Calculated properties

HfAg3 (space group P4/mmm) by r²SCAN+D4 -> theoretical density 11.52 g/cm3, energy relative to competing phases 114 meV atom⁻¹, electronic DOS g(E_F) 0.58 per eV per atom